First-principles data

Task: estimate the r2SCAN+D3(BJ)-ATM result for IrSnSe4 (iridium tin selenide) [P2/m].
Answer: volume 22.3 Å³/atom

Task: estimate the HSE06 result for SrLa2S2F4 [I4/mmm].
Answer: calculated smallest direct gap 2.690 eV

Task: estimate the HSE06 result for Sc3TiSn2N2 (scandium titanium tin nitride) [P3m1] (-0.8% (0001) biaxial strain).
Answer: calculated band gap 0.00 eV

Task: estimate the EAM (force field) result for A15 Mo3Al (+1% uniaxial deformation along [111]).
Answer: energy relative to the unstrained cell 1.163 meV/atom and uniaxial stress, positive in tension 2.280 GPa

Task: estimate the SevenNet-l3i5 (machine-learned potential) result for BaPtN (barium platinum nitride) [P42/mmc].
Answer: bulk modulus 90 GPa

Task: estimate the HSE06 result for HgMn2GeO6 [R3].
Answer: net magnetic moment 0.20 μB/atom

Task: estimate the PBEsol+DMFT result for Mn6ZnSn intermetallic [Pm] (pressurized to 4 GPa).
Answer: largest lasting moment of a d shell in the paramagnet 1.957 μB and largest instantaneous moment of a d shell 2.667 μB

Q: What does TASK give for C8H32N4O16P4 [I-4] (pressurized to 2 GPa)?
A: The calculated smallest direct gap is 8.236 eV.